Calculated properties

Task: estimate the transition-state theory on r2SCAN+rVV10 (no better than guessing on published processes) result for the initial uptake of (ethylcyclopentadienyl)(pyrrolyl)ruthenium with no inhibitor on natively oxidized Cu (modeled by Cu₂O(100), 5.6 μ-OH/nm²) vs amorphous SiO₂ (4.1 OH/nm²) (under 10 Pa of precursor) (remark: this method missed its lab check on sticking probabilities; first steps on ideal surfaces, not a film's selectivity; one patch of a glass that a learned potential made; the slab has a lower form; this approach missed its lab check on selectivity; uptake on SiO2 is rough; uptake on oxidised Cu may be too high).
Answer: log10 of the uptake rate on oxidised Cu over that on SiO2 (250 °C) -0.9 and log10 of the uptake rate on oxidised Cu over that on SiO2 (350 °C) -1.6